DFT results

Formula; Case; Functional; Remark; Result
non-crystalline SiO2 carrying 4.1 Si-CH3 terminations per nm² of surface; "C atom (in a molecule with no bond to the surface; bonded to H, O and C) of intact adsorbed benzaldehyde, 0.69 nm⁻² coverage"; r2SCAN on r2SCAN+rVV10 geometries; "one small patch, and a learned potential made the glass; at best metastable, as a reacted form is lower"; "ground-state q_Bader(C) 0.99 e; final-state Bader charge of C, including the core-hole charge -0.12 e; Bader electrons gained by the adsorbate upon core-hole creation (overestimates the charge transfer) 0.09"
Ru(0001) with one fcc-bound H atom per top-layer Ru atom; "C atom (in C11H24N3Zr, which has no bond to the surface; bonded to 3 H and N; C-N 1.45 Å; one of 5 alike) of reacted ZrCp(NMe2)3 (turned into C11H24N3Zr (with H from the slab, with no bond to the surface)), 0.99 nm⁻² coverage"; r2SCAN on r2SCAN+rVV10 geometries; other products may be lower; "ground-state q_Bader(C) 0.32 e; range of initial-state C 1s core-level shifts among like atoms (max − min) 0.27 eV"
pristine Mo(110); "C atom (bonded to 3 H and C; one of 2 alike) of intact adsorbed 3-hexyne, 0.89 nm⁻² coverage"; r2SCAN on r2SCAN+rVV10 geometries; -; "ground-state q_Bader(C) -0.01 e; final-state Bader charge of C, including the core-hole charge -1.08 e; Bader electrons gained by the adsorbate upon core-hole creation (overestimates the charge transfer) 0.51"
OH-terminated m-HfO2(-111) (terminal OH: 2.3 nm⁻², bridging OH: 2.3 nm⁻²); C atom (bonded to 2 C and Si) of intact adsorbed SiPh(OMe)3, 0.76 nm⁻² coverage; r2SCAN on r2SCAN+rVV10 geometries; -; "ground-state q_Bader(C) -0.68 e; final-state Bader charge of C, including the core-hole charge -1.47 e; Bader electrons gained by the adsorbate upon core-hole creation (overestimates the charge transfer) 0.12"
NH2- and H-passivated Si(100)-2×1 (one of each per dimer, NH2 lining one side of the row and H the other); "C atom (in C2H4O2; bonded to 2 O and C, and to Si of the surface) of reacted acetic acid (inserted into a surface Si-Si bond), 0.85 nm⁻² coverage"; r2SCAN on r2SCAN+rVV10 geometries; other products may be lower; "ground-state q_Bader(C) 0.46 e; final-state Bader charge of C, including the core-hole charge -0.27 e; Bader electrons gained by the adsorbate upon core-hole creation (overestimates the charge transfer) 0.38"